compound	space group	case	theory	atomic volume [Å³ per atom]
FeGaO3	R-3c	configurationally random alloy	r2SCAN+U	10